DFT results

With DFT-PBEsol, we obtain for Cr4Mg (P-1) an atomic volume of 12.3 Å3/atom. With PET-MAD-S 1.6 (machine-learned potential), we obtain for monoclinic CuV (No. 11) (remark: doubtful: it relaxed to a cell whose proportions differ from the given one's by over 8%) an atomic volume of 12.3 Å3/atom. With DFT-r2SCAN, we obtain for tetragonal AlGaSrTe4 (No. 125) an atomic volume of 33.7 Å3/atom. Calculations on orthorhombic Tl3KFr2Cl6 (No. 38) with DFT-r2SCAN yield an atomic volume of 37.8 Å3/atom. Calculations on cubic CdNiCoMn (No. 216) with DFT-r2SCAN yield an atomic volume of 13.6 Å3/atom. Calculations on Mg2Cu3Si (R-3m) with DFT-PBEsol yield an atomic volume of 13.9 Å3/atom. With DFT-PBEsol, we obtain for Zn4Si3GeN8 (P1) (at 3 GPa) an atomic volume of 10.4 Å3/atom. Calculations on cubic InZnLaMg (No. 216) with MS-PBEl yield an atomic volume of 24.6 Å3/atom. With MACE-MPA-0 (machine-learned potential), we obtain for rhombohedral Hg3MgS2Se2 (No. 160) an atomic volume of 28.1 Å3/atom. Calculations on SrRu2As2 (I4/mmm) with DFT-r2SCAN yield an atomic volume of 19.9 Å3/atom. With PET-OMat-S (machine-learned potential), we obtain for orthorhombic Cu2SiS2Te (No. 44) (at 12 GPa) an atomic volume of 18.0 Å3/atom. With DFT-r2SCAN, we obtain for tetragonal GaAg2BaGe (No. 107) an atomic volume of 23.2 Å3/atom. With EAM (force field), we obtain for rhombohedral Al4Pt3Co (No. 146) (at 6 GPa) an atomic volume of 14.3 Å3/atom. Calculations on Cd5SeTe4 (R3m) with DFT-HSE06 yield an atomic volume of 34.0 Å3/atom. Calculations on rhombohedral ZnCdLi2P2 (No. 160) with rVV10 yield an atomic volume of 17.8 Å3/atom. With HSE12s, we obtain for MgYAu2Hg2 (P-3m1) an atomic volume of 21.5 Å3/atom.